First-principles data

Fe7ZnAs8 [Pbam] | DFT (r2SCAN) | E<sub>form</sub>: -0.03 eV atom⁻¹
AgLaS [P4/nmm] | DFT (r2SCAN) | magnetization M: 0.00 μ_B/atom